Calculated properties

LAK on r²SCAN geometries run on low-density a-InGaZnO4 (ρ = 5.24 g/cm³), O atom (bonded to 1 In and 2 Zn; 2.81 Å from the defect) at an O vacancy (charge 0; the missing O was bonded to 2 Ga and 1 Zn; nearest metals Ga at 1.7 Å, Ga at 1.8 Å, Zn at 1.9 Å, Zn at 2.9 Å and Zn at 3.6 Å) (remark: such values missed their lab check; a learned potential made the glass) finished: C_Q (e²qQ/h) of ¹⁷O = 4.37 MHz
LAK on r²SCAN geometries run on amorphous In-Ga-Zn-O (In:Ga:Zn = 4:2:3), O atom (bonded to 2 In, 1 Ga and 1 Zn; 2.73 Å from the defect) at an O vacancy holding two H (charge +2; as one H on metal and a hydroxyl; the missing O was bonded to 3 In and 1 Zn; nearest metals In at 2.0 Å, Zn at 2.1 Å, In at 2.3 Å, In at 2.7 Å and Ga at 3.1 Å) (remark: such values missed their lab check; a learned potential made the glass; the sign means little, as η is near 1) finished: C_Q (e²qQ/h) of ¹⁷O = 1.93 MHz
HSE06 on r²SCAN geometries run on amorphous In-Ga-Zn oxide (In:Ga:Zn = 3:1:2), O atom (bonded to 3 In and 1 Zn at 1.95 to 2.29 Å), defect-free, quenched sample 7 (remark: such values missed their lab check; a learned potential made the glass) finished: C_Q (e²qQ/h) of ¹⁷O = -2.14 MHz
HSE06 on r²SCAN geometries run on amorphous In-Ga-Zn-O (In:Ga:Zn = 1:3:6), O atom (bonded to 2 In, 1 Ga and 1 Zn; 3.23 Å from the defect) at an O vacancy (charge +2; the missing O was bonded to 1 In and 2 Zn; nearest metals In at 2.1 Å, Zn at 2.3 Å, Zn at 3.0 Å, Ga at 3.3 Å and Zn at 3.4 Å) (remark: such values missed their lab check; a learned potential made the glass) finished: C_Q (e²qQ/h) of ¹⁷O = -3.95 MHz